Computed values

Crystal; System; Functional; Remark; Isotropic Al-27 hyperfine coupling of the atom with the most spin (charge state +1) [MHz]
O vacancy near the Al2O3/Ga-terminated GaAs(001) interface; 4.7 Å into the amorphous Al2O3 from interface 2, the lower cation-terminated (001) face of GaAs against Al2O3, at a site bonded to 4 Al; HSE; "one site in one model; this method missed its lab check"; 204.5